Simulation summary

Sr3Rh2Sb4 (No. 12); r2SCAN+rVV10; plasma energy ħω_p: 2.35 eV; root-mean-square Fermi velocity: 3.61 ×10⁵ m/s; ρ0 × λ: 35.0 ×10⁻¹⁶ Ω m²; smallest intraband plasma frequency: 1.06 eV; largest principal value of ωp: 3.22 eV; resistivity × MFP along the best axis: 18.8 ×10⁻¹⁶ Ω m²